DFT results

Formula, Case, Functional, Remark, Work function Φ [eV], Work function shift with respect to the unmodified surface [eV]
clean Rh(111) surface after uptake of 12.1 N atoms/nm², 0.75 nm² cell, r²SCAN+rVV10, "a rebuilt layer, which a real surface needn't reach; r2SCAN+rVV10's magnetism here may be an artefact; this method missed its lab check on level shifts", 5.72, 0.48